* a free-standing (001) film of 6 cation layers cut from monoclinic (P21/c) Hf0.5Zr0.5O2, Hf and Zr in alternate planes, 2×1 cell, bare, doped with 1 La for Hf and 1 interstitial H per 53 Å² cell, dopants in the second cation layer at the face with the lower vacuum level before doping: one-shot HSE06 on r²SCAN+rVV10 orbitals and geometries (remark: not checked against measurements; includes a move of the H to the surface) dopant solution energy (H2O and hexagonal La2O3 consumed, monoclinic HfO2 formed) 0.235 eV per La